DFT results

| Formula | Symmetry | Case | Method | Remark | Result |
|---|---|---|---|---|---|
| pair of adjacent Se vacancies in the same atomic plane of a freestanding 2H-WSe2 monolayer | - | - | r2SCAN+rVV10 | not checked against measurements | binding energy (energy cost of separating the pair) for neutral pair from neutral constituents 0.05 eV |
| Sn on B's site beside Cl on N's site in free-standing monolayer h-BN | - | - | rev-vdW-DF2 | depends on the cell's size; not checked against measurements | binding energy (energy cost of separating the pair) for neutral pair from neutral constituents 3.69 eV |
| IrAl | Pm-3m | Ir on Al's site paired with one Al vacancy | RPBE | not checked against measurements; pairs of vacancies form at almost no cost in this crystal | binding energy (energy cost of separating the pair) for Al vacancy and Ir on Al's site -0.14 eV |
| Al-Ir compound Al3Ir | P63/mmc | substitutional Ir on the Al sublattice paired with a single Al vacancy | r²SCAN | not checked against measurements; a lower form of the defect may exist; the crystal distorts easily, so it may depend on the cell; may not be converged with the cell's size | binding energy (energy cost of separating the pair) for Al vacancy and Ir on Al's site -0.66 eV |
| Ti5Si3 (pentatitanium trisilicide) | P63/mcm | substitutional Ti on the Si sublattice paired with a single Si vacancy | r²SCAN | not checked against measurements; uses lower magnetic states in which it wasn't relaxed | binding energy (energy cost of separating the pair) for Si vacancy and Ti on Si's site 0.30 eV |
| W5Si3 (pentatungsten trisilicide) | I4/mcm | substitutional Si on the W sublattice paired with a single W vacancy | PBEsol | not checked against measurements | binding energy (energy cost of separating the pair) for W vacancy and Si on W's site -0.48 eV |
| W_Mo+V_Se defect complex in free-standing 2H-MoSe2 single layer | - | - | rev-vdW-DF2 | not checked against measurements | binding energy (energy cost of separating the pair) for neutral pair from neutral constituents 0.01 eV |
| Al3Zr (zirconium trialuminide) | I4/mmm | aluminum–zirconium divacancy, ZrAl3 prototype, tI16 | RPBE | not checked against measurements | binding energy (energy cost of separating the pair) for Al vacancy and Zr vacancy 0.10 eV |
| Al3Ti (titanium trialuminide) | I4/mmm | substitutional Al on the Ti sublattice paired with a single Ti vacancy, D0_22 structure | PBEsol | not checked against measurements | binding energy (energy cost of separating the pair) for Ti vacancy and Al on Ti's site 0.10 eV |
| Re_Mo–H_ad complex in free-standing monolayer 2H-MoTe2 | - | - | rev-vdW-DF2 | the same atoms are lower as another defect; not checked against measurements | binding energy (energy cost of separating the pair) for neutral pair from neutral constituents 0.16 eV |
| N on S's site beside N on S's site in the same plane in free-standing monolayer 2H-MoS2 | - | - | rev-vdW-DF2 | not checked against measurements | binding energy (energy cost of separating the pair) for neutral pair from neutral constituents 0.26 eV |
| Zr4Al3 | P6/mmm | Zr-Al divacancy | RPBE | not checked against measurements | binding energy (energy cost of separating the pair) for Al vacancy and Zr vacancy 0.15 eV |
| a vacancy of In beside a vacancy of Se in free-standing monolayer InSe | - | - | HSE06 | not checked against measurements | binding energy (energy cost of separating the pair) for neutral pair from neutral constituents 1.45 eV |
| HfSi (hafnium monosilicide) | Pnma | substitutional Hf on the Si sublattice paired with a single Si vacancy | r²SCAN | not checked against measurements; uses lower magnetic states in which it wasn't relaxed | binding energy (energy cost of separating the pair) for Si vacancy and Hf on Si's site 1.40 eV |
| Ni3Si | Pm-3m | Ni-Si divacancy | PBEsol | not checked against measurements; uses lower magnetic states in which it wasn't relaxed | binding energy (energy cost of separating the pair) for Si vacancy and Ni vacancy 0.02 eV |
| vacancy of Sn beside a vacancy of S in free-standing monolayer 1T-SnS2 | - | - | r2SCAN+rVV10 | depends on the cell's size; not checked against measurements | binding energy (energy cost of separating the pair) for neutral pair from neutral constituents 2.09 eV |